Calculated properties

Within PET-OMat, by classical dynamics, Ca3Mo2O7 in Cmc2_1 (element: O, temperature: 1200, vacancies: 2) is found to have a log10 of O's tracer diffusion coefficient (or its upper limit) at 1200 K with 2% of its sites empty, in dynamics under a universal potential of -6.86 cm²/s and a log10 of O's ionic conductivity (or its upper limit) at 1200 K with 2% of its sites empty, in dynamics under a universal potential of -1.25 S/cm.